Simulation summary

1. VWIrPt (Pmmm), using the VWIrNi cell parameters: MS0 density of states within about 0.2 eV of the Fermi energy 0.445 states/eV per atom, mean magnitude of the group velocity on the Fermi surface 6.534 10⁵ m/s
2. Fe3Ir4Ga (P4/mmm): WC density of states within about 0.2 eV of the Fermi energy 0.997 states/eV per atom, spin polarization near the Fermi level -27.80 %, maximum local spin moment 3.098 μB